First-principles data

Crystal, Case, Theory, Remark, Result
"near-interface Ge dangling bond backed by three O, GeO2 on Ge(111)", "5.9 Å into the amorphous GeO2 from interface 2, total charge 0, reaction: Ge• + H2 → Ge-H + H", RPBE, one path at one site in one model; not checked against measurements, energy of the initial state with respect to the neutral dangling bond plus free H2 0.09 eV; relative energy of the transition state (zero: separated neutral dangling bond and H2 gas molecule) 1.51 eV; energy of the final state with respect to the neutral dangling bond plus free H2 1.47 eV; E(separated products) − E(separated reactants) 1.27 eV
Si dangling bond (three O back bonds) near the SiO2/Si(001) interface (model 3), "3.6 Å into the amorphous SiO2 from interface 2, total charge 0, reaction: Si• + H2 → Si-H + H", RPBE, one path at one site in one model; the same calculation in HSE06 missed its lab check, energy of the initial state with respect to the neutral dangling bond plus free H2 0.11 eV; relative energy of the transition state (zero: separated neutral dangling bond and H2 gas molecule) 0.65 eV; energy of the final state with respect to the neutral dangling bond plus free H2 0.65 eV; E(separated products) − E(separated reactants) 0.52 eV
"C DB backed by three Si atoms near the interface of SiO2 with the polar faces of 4H-SiC, interface model 2", "0.8 Å into the 4H-SiC from interface 2, the C face, (000-1), of 4H-SiC against SiO2, total charge 0, reaction: C• + H2 → C-H + H", HSE06, one path at one site in one model; this method missed its lab check, energy of the initial state with respect to the neutral dangling bond plus free H2 -0.01 eV; relative energy of the transition state (zero: separated neutral dangling bond and H2 gas molecule) 0.93 eV; energy of the final state with respect to the neutral dangling bond plus free H2 0.17 eV; E(separated products) − E(separated reactants) 0.16 eV
an N dangling bond (backed by two Ga and one Al) near the interface of SiO2 on the polar faces of Al0.25Ga0.75N, "0.8 Å into the Al0.25Ga0.75N from interface 2, the N face, (000-1), of Al0.25Ga0.75N against SiO2, total charge 0, reaction: N• + H2 → N-H + H", RPBE, one path at one site in one model; the start is hardly a minimum; the reactants have a lower arrangement; not checked against measurements, energy of the initial state with respect to the neutral dangling bond plus free H2 0.93 eV
a Si dangling bond (backed by three N) near the interface of Si3N4 on the polar faces of GaN, "1.0 Å into the amorphous Si3N4 from interface 2, the N face, (000-1), of GaN against Si3N4, total charge 0, reaction: Si• + H2 → Si-H + H", RPBE, one path at one site in one model; not checked against measurements, energy of the initial state with respect to the neutral dangling bond plus free H2 0.49 eV; relative energy of the transition state (zero: separated neutral dangling bond and H2 gas molecule) 1.12 eV; E(separated products) − E(separated reactants) 0.86 eV
dangling bond of N3≡Si• type near the Si3N4 interface with both polar faces of Al0.25Ga0.75N, "5.1 Å into the amorphous Si3N4 from interface 2, the N face, (000-1), of Al0.25Ga0.75N against Si3N4, total charge 0, reaction: Si• + H2 → Si-H + H", r²SCAN+rVV10, one path at one site in one model; not checked against measurements, energy of the initial state with respect to the neutral dangling bond plus free H2 0.24 eV; relative energy of the transition state (zero: separated neutral dangling bond and H2 gas molecule) 0.64 eV; energy of the final state with respect to the neutral dangling bond plus free H2 0.51 eV; E(separated products) − E(separated reactants) 0.61 eV
a Si dangling bond (backed by two Si and one O) near the interface of HfO2/SiO2 on Si(001) (model 2), "0.5 Å into the Si from interface 4, the lower (001) face of Si against SiO2, total charge 0, reaction: Si• + H2 → Si-H + H", r²SCAN, "one path at one site in one model; the released atom ends up bonded, not free; the same calculation in HSE06 missed its lab check", energy of the initial state with respect to the neutral dangling bond plus free H2 -0.02 eV; relative energy of the transition state (zero: separated neutral dangling bond and H2 gas molecule) 0.85 eV; energy of the final state with respect to the neutral dangling bond plus free H2 -0.26 eV; E(separated products) − E(separated reactants) 1.01 eV